{"compound": "aqueous-phase conversion of [GeCl4(OH)(H2O)]⁻ to [GeCl4(OH)2]²⁻ with release of H⁺", "method": "PBE0-D3(BJ)/SMD//B3LYP-D4 with no outer waters and a literature proton hydration energy", "remark": "the same calculation in ωB97M-V/SMD missed its lab check; the method's mean absolute error on like measurements is 4.1 log units", "ionisation constant pKa at 25 °C": 5.8}
{"compound": "α-quartz SiO2", "space_group": "P3221", "system": "vacancy of O, charge 0, atom: Si with 3 O at 1.63 to 1.64 Å and 1 Si at 2.41 Å, 1.4 Å from the defect", "method": "PBEsol ΔSCF on r2SCAN geometries", "remark": "such values missed their lab check; the frozen core may make Si's shifts 10 to 20% too large", "EB(Si 2p) − EB(Si 2p, perfect crystal) [eV]": -0.56}